Calculated properties

Q: What does r2SCAN+rVV10 with spin–orbit coupling give for H_ad on free-standing ML GaS (remark: the same atoms are lower as another defect; such values missed their lab check)?
A: The transition level above valence band (+1/-1) is 1.80 eV, the transition level below conduction band (+1/-1) is 1.01 eV and the transition level relative to the vacuum level (+1/-1) is -4.69 eV.

Task: estimate the r2SCAN+rVV10 with HSE06 band edges result for a substitutional Bi impurity at the S site in 2H-molybdenum disulfide (space group P63/mmc) (remark: spin-orbit coupling matters here, and is left out; this method missed its lab check).
Answer: transition level above valence band (0/-1) 0.34 eV and transition level below conduction band (0/-1) 1.14 eV

Task: estimate the HISS result for a N interstitial in IGZO (InGaZnO4) (space group P2/m) (ordered cations, spin moment of 2 μB in the +1 charge state and 1 μB in the 0 charge state, with the +1 state in a metastable geometry) (remark: one charge is never the lowest (negative U); this method missed its lab check).
Answer: transition level above valence band (+1/0) 2.36 eV and transition level below conduction band (+1/0) 1.68 eV

Task: estimate the DD-r2SCAN result for the Si–vacancy complex (Si_N–v_N) in beta-silicon nitride (space group P63/m) (at N sites with 3 Si neighbors (average 1.73 Å) and 3 Si neighbors (average 1.74 Å), spin moment 0 μB in the 0 charge state and 1 μB in the -1 charge state, with the -1 charge state in a metastable structure) (remark: one charge is never the lowest (negative U)).
Answer: transition level above valence band (0/-1) 4.30 eV and transition level below conduction band (0/-1) 2.65 eV

Q: What does dielectric-dependent range-separated hybrid r2SCAN give for a vacant sulfur site in free-standing monolayer WS2 (2H polytype) with both in-plane lattice constants expanded by 4% (remark: such values missed their lab check)?
A: The transition level above valence band (0/-1) is 1.67 eV, the transition level below conduction band (0/-1) is 0.23 eV and the transition level relative to the vacuum level (0/-1) is -4.49 eV.

Task: estimate the HSE06 result for a substitutional Cl impurity at the O site in ferroelectric lithium tantalate (remark: the host's gap is unsure; this method missed its lab check).
Answer: transition level above valence band (+1/0) 5.15 eV and transition level below conduction band (+1/0) 0.34 eV

Q: What does r2SCAN+rVV10 give for a vacancy of Sb beside a vacancy of Sb in free-standing monolayer antimonene (buckled honeycomb) (remark: such values missed their lab check)?
A: The transition level above valence band (0/-1) is 1.42 eV, the transition level below conduction band (0/-1) is 0.08 eV and the transition level relative to the vacuum level (0/-1) is -3.65 eV.

Task: estimate the r2SCAN result for N on O's site in amorphous In-Ga-Zn oxide (In:Ga:Zn = 2:1:1) (at an O site originally bonded to Ga at 1.86 Å, Ga at 1.88 Å, Zn at 2.10 Å, In at 2.14 Å) (remark: a learned potential made the glass; not checked against measurements, and a related check on crystals missed; one site in one model).
Answer: transition level above valence band (+1/-1) 0.41 eV

Task: estimate the G0W0@r2SCAN + r2SCAN relaxation energies result for a substitutional Se impurity at the O site in corundum (alumina) (remark: a charge may not be stable; an unsure finite-size correction; the carriers may be the host's own; the host's gap may be too narrow; not converged with the cell's size; not checked against measurements).
Answer: transition level above valence band (+6/+5) 0.63 eV

Task: estimate the HSE06 result for the Ag–H complex (Ag_Si–H_i) in silicon (Si) (total spin moment of 2 μB in the 0 charge state and 1 μB in the -1 charge state) (remark: the spin is unsure).
Answer: transition level above valence band (0/-1) 0.76 eV and transition level below conduction band (0/-1) 0.38 eV

Task: estimate the r2SCAN result for a vacancy of Si in 3C-SiC (space group F-43m) (net spin 0 μB at charge 0 and 1 μB at charge -1, in a metastable form at charge -1) (remark: the spin is unsure; may be a broken-symmetry spin state; this method missed its lab check).
Answer: transition level above valence band (0/-1) 1.17 eV and transition level below conduction band (0/-1) 0.55 eV

Q: What does r2SCAN with HSE06 band edges give for interstitial W in InAl7N8 (space group Cm) (an ordered alloy) (remark: a lower state may be missing; spin-orbit coupling matters here, and is left out; less sure for a partly filled d or f shell; an unsure finite-size correction; the host's gap may be too narrow)?
A: The transition level above valence band (+4/+3) is 1.22 eV, the transition level below conduction band (+4/+3) is 3.31 eV, the transition level above valence band (+3/+2) is 2.10 eV and the transition level below conduction band (+3/+2) is 2.43 eV.

Q: What does dielectric-dependent range-separated hybrid r2SCAN give for iron interstitial embedded in the layer of an unsupported 2H-MoTe2 monolayer (remark: such values missed their lab check)?
A: The transition level above valence band (+2/+1) is -0.18 eV, the transition level below conduction band (+2/+1) is 2.09 eV, the transition level relative to the vacuum level (+2/+1) is -5.58 eV, the transition level above valence band (+1/0) is 0.75 eV, the transition level below conduction band (+1/0) is 1.15 eV and the transition level relative to the vacuum level (+1/0) is -4.64 eV.

Task: estimate the HSE06 + a hydrogenic model with r2SCAN's band mass result for a substitutional Hf impurity at the Bi site in BiSbTe3 (space group P2/m) (alloy with ordered site occupancies) (remark: an unsure finite-size correction; spin-orbit coupling matters here, and is left out; less sure for a partly filled d or f shell; this method missed its lab check).
Answer: transition level above valence band (+1/0) 0.62 eV and transition level below conduction band (+1/0) 0.00 eV

Q: What does r2SCAN+rVV10 on r2SCAN geometries give for interstitial Ru in amorphous Hf2Si2O5N2 (averaged over the lowest-energy site in each cell) (remark: not checked against measurements; a learned potential made the glass)?
A: The transition level above valence band (+4/+3) is 0.15 eV, the transition level above valence band (+3/+2) is 0.67 eV and the transition level above valence band (+2/+1) is 1.38 eV.

Q: What does HSE06 give for a C interstitial in bixbyite dysprosium oxide (remark: a lower state may be missing; the host's gap may be too narrow; this method missed its lab check; 4f levels left out)?
A: The transition level above valence band (-1/-2) is 4.60 eV and the transition level below conduction band (-1/-2) is 0.88 eV.